Calculated properties

Sr6Mg2N (Fm-3m), neutral Sr interstitial, 36-atom cell, from the pure elements
functional: hybrid DFT (HSE06)
remark: doubtful: it includes the strain energy of another functional's geometry
E_f: 2.37 eV

La3Pt2Zn4 (C2/m), neutral La interstitial, 27-atom cell, from the pure elements
functional: N12
remark: doubtful: it includes the strain energy of another functional's geometry
E_f: 1.12 eV